First-principles data

At the r2SCAN meta-GGA level, CoSbSe (Pmn2$_1$, #31) shows a n(Se 4p) per atom summed over filled states of 4.5 and a mean energy of the filled selenium 4p states measured from the Fermi level of -4.27 eV.
According to r2SCAN meta-GGA, Mg$_3$Au (P6$_3$cm, #185) has a n(Au 5d) per atom summed over filled states of 9.8 and a mean energy of the filled gold 5d states measured from the Fermi level of -5.28 eV.
At the r2SCAN meta-GGA level, SrGa$_2$Si$_2$O$_8$ (C2/c, #15) shows a modulus of elasticity in shear of 28.0 GPa, an E of 75.7 GPa, a transverse contraction ratio of 0.35, a crystal density of 3.74 g/cc, a bulk modulus of 83.8 GPa and a universal anisotropy factor A$_U$ of 2.3.
According to r2SCAN meta-GGA, BaW$_2$O$_4$(PO$_4$)$_2$ (P2$_1$/c, #14) has a main component V$_{zz}$ of the EFG tensor at P of -1.85 ×10²¹ V/m² and an EFG asymmetry (P) of 0.61.
At the r2SCAN meta-GGA level, CaIrPdGa$_2$ (P4/nmm, #129) shows a CIELAB lightness of 82, a CIELAB red-green coordinate a* of 1, a b* of 6 and a C*$_{ab}$ of 6.
At the r2SCAN+rVV10 level, Bi2Ge3Te6 (R3m) shows a plasma energy of 0.80 eV, a √⟨v_F²⟩ of 2.80 ×10⁵ m/s, a ρ$_{0λ}$ product of 232 ×10⁻¹⁶ Ω m², a smallest intraband plasma frequency of 0.73 eV, a maximum Drude plasma frequency of 0.83 eV and a ρλ product along the best axis of 213 ×10⁻¹⁶ Ω m².
According to r2SCAN meta-GGA, Ca2Mg3Pd4 (Cmce) has a reflectivity at 450 nm of 51 %, a reflectivity at 550 nm of 61 %, a reflectivity at 633 nm of 66 % and a reflectivity at 650 nm of 67 %.
According to r2SCAN+U shifted to the HSE06 gap, NiSc$_2$TiO$_6$ (R3, #146) has a refractive index n (λ → ∞) of 2.13, an optical permittivity ε$_{opt}$ of 4.54, a real part of the complex refractive index at 589 nm of 2.19, a birefringence in the long-wavelength limit of 0.053, a Δn(589 nm) of 0.056 and a ν$_d$ of 27.
At the r2SCAN meta-GGA level, Sr$_2$Fe$_3$O$_3$Se$_2$ (Pbam, #55) shows a conduction-band density-of-states effective mass of 7.5 m_e, a conduction band effective density of states N$_c$ at room temperature of 5.2e+20 per cm³, a spacing of the two lowest conduction bands in the spin channel of the CBM of 0.02 eV, a valence-band hole effective mass of 26 m_e, an effective hole mass for density of states calculations of 14 m_e and an effective valence band density of states (300 K) of 1.4e+21 per cm³.
At the HSE06 hybrid DFT level, Ra4Te3Se (Cmmm) shows a calculated smallest valence-to-conduction band separation at the same k-point of 2.58 eV, a calculated band gap including spin-orbit coupling of 2.29 eV and a calculated minimum vertical band gap in the presence of SOC of 2.29 eV.
At the r2SCAN+rVV10 level, Mg(H2PO4)2·2H2O (P21/c) shows a B/G ratio of 1.74, a longitudinal sound velocity v$_L$ of 6.29 km/s, a transverse elastic wave velocity v$_t$ of 3.59 km/s, an average speed of sound of 3.99 km/s, a Debye temperature (Θ$_D$) of 577 K and a glass limit of κ$_{lat}$ of 1.8 W/(m K).
At the r2SCAN+rVV10 level, In$_2$SiS$_3$ (P-1, #2) shows a B/G ratio of 2.11, a longitudinal sound velocity v$_L$ of 2.78 km/s, a transverse elastic wave velocity v$_t$ of 1.50 km/s, an average speed of sound of 1.67 km/s, a Debye temperature (Θ$_D$) of 170 K and a glass limit of κ$_{lat}$ of 0.38 W/(m K).
According to r2SCAN+rVV10, Sr$_2$Ge$_2$Bi (P4/mbm, #127) has a plasma energy of 3.46 eV, a √⟨v_F²⟩ of 7.48 ×10⁵ m/s, a ρ$_{0λ}$ product of 31.5 ×10⁻¹⁶ Ω m², a smallest intraband plasma frequency of 3.25 eV, a maximum Drude plasma frequency of 3.86 eV and a ρλ product along the best axis of 22.0 ×10⁻¹⁶ Ω m².
At the r2SCAN meta-GGA level, Sc$_6$Pd$_5$Pt (Immm, #71) shows a 400–700 nm absorption cross section per volume of a sphere in water in the small-particle limit of 32 μm²/μm³ and a 700–1350 nm absorption cross section per volume of a sphere in water in the small-particle limit of 6.1 μm²/μm³.
According to r2SCAN meta-GGA, SnVS$_2$ (R-3m, #166) has a mean Bader atomic volume of tin of 27.6 Å3, a mean Bader atomic volume of vanadium of 9.2 Å3 and a mean Bader atomic volume of sulfur of 22.9 Å3.
According to r2SCAN meta-GGA, RbDyW$_2$O$_8$ (P-3m1, #164) has a conduction-band density-of-states effective mass of 2.5 m_e, a conduction band effective density of states N$_c$ at room temperature of 1e+20 per cm³, an energy separation between the two lowest conduction bands of 0.00 eV, a valence-band hole effective mass of 4.1 m_e, an effective hole mass for density of states calculations of 10 m_e and an effective valence band density of states (300 K) of 7.9e+20 per cm³.
According to r2SCAN+rVV10, Ba$_2$Cd$_2$O$_2$TeS (P3m1, #156) has an average volume per atom of 25.6 Å³ per atom.
At the r2SCAN meta-GGA level, La$_3$Cu$_3$Au (Imm2, #44) shows a magnetic moment of 0.08 μ_B/atom.
At the r2SCAN+rVV10 level, K$_4$YNp$_3$Se$_8$ (R-3m, #166) shows an average volume per atom of 29.9 Å³ per atom.
According to r2SCAN+U shifted to the HSE06 gap, RbCaUBr$_6$ (P-31c, #163) has a RI at 589 nm (polarization ⊥ c) of 1.75 and a n (E ∥ c, λ = 589 nm) of 1.73.
At the r2SCAN meta-GGA level, TiRh$_4$Zn$_2$Si (P4/mmm, #123) shows a mean Bader atomic volume of titanium of 9.0 Å3, a mean Bader atomic volume of rhodium of 16.5 Å3, a mean Bader atomic volume of zinc of 10.4 Å3 and a mean Bader atomic volume of silicon of 10.7 Å3.
According to r2SCAN + spin-orbit coupling, ZrV(PO$_4$)$_3$ (R3c, #161) has a valence-band spin splitting of 0.00 meV and a conduction band spin-splitting energy of 0.00 meV.
According to r2SCAN meta-GGA, MgIn$_2$N$_2$ (R-3m, #166) has a dE_g/dP of 43.5 meV/GPa, a calculated hydrostatic deformation potential of the gap (dE_g/dlnV) of -4.99 eV, a calculated dE_g^dir/d ln V of -5.48 eV and a bulk modulus of 115 GPa.
At the r2SCAN meta-GGA level, Y$_6$Pd$_2$Au (Immm, #71) shows a formation energy of -0.61 eV atom⁻¹.